Calculated properties

Formula  Symmetry  Case  Theory  Remark  Result
AlGa2NAs2  Imm2  (010) face, 5.7 Å thick film  DFT (PBE)  -  mean distance to the nearest neighbour 2.197 Å; distance between the film's outermost nuclei 4.590 Å; shortest distance between two atoms 1.940 Å
FeMn  P4/mmm  -  DFT (PBEsol)  doubtful  volume 10 Å³/atom
MnNiTi2O6  R3  -  DFT (PBE)  not the ground state  net moment 0.7 μB/atom
In3PAsSb  P3m1  -  DFT (PBEsol)  -  lattice constant a 4.356 Å; lattice constant c 10.71 Å; density 5.400 g/cm³; mean distance to the nearest neighbour 2.622 Å; shortest distance between two atoms 2.557 Å
CrB-type YbSi  -  neutral Yb vacancy, supercell of 32 atoms  DFT (PBEsol)  doubtful: the average over energy may be far from the value at the Fermi level itself, and can even change the other way  density of states within about 0.4 eV of the Fermi level 5.956 states/eV per atom
B3P2Sb  P3m1  (11-20) surface, 10.2 Å film  DFT (PBE)  -  work function 4.7 eV
ordered Sc0.5In0.5N  P3m1  (11-20) face, 5.3 Å thick film  DFT (PBEsol)  -  surface energy 1.6 J/m2
wurtzite BAs  -  Te on the As site, 1 of 18 replaced  DFT (PBE)  -  lattice constant a 3.420 Å; lattice constant c 5.609 Å; mean distance from the doped site to its 4 nearest neighbours 2.248 Å; change in volume per atom 1.819 %